Task: estimate the r2SCAN result for the vanadium titanium oxide V2TiO5 in Cmcm, no. 63.
Answer: total magnetic moment per atom 0.50 Bohr magnetons per atom

Q: What does HSEsol give for intermetallic Ni9CuAg2 in C2/m, no. 12 (remark: doubtful: the cell isn't fully relaxed)?
A: The total magnetic moment per atom is 0.68 Bohr magnetons per atom.

Q: What does HLE17 give for the cobalt bismuth oxide CoBi2O6 in P-31m, no. 162 (under uniaxial strain of +2.4% in the [0001] direction)?
A: The total magnetic moment per atom is 0.33 Bohr magnetons per atom.

Q: What does LDA give for the calcium iron lead oxide Ca3Fe2PbO9 in P-3m1, no. 164 (same cell size and shape as Ba3Fe2PbO9)?
A: The total magnetic moment per atom is 0.46 Bohr magnetons per atom.